Q: What does r2SCAN meta-GGA give for Ti2AgGa3 (Imm2)?
A: The formation energy per atom is -0.30 eV/atom.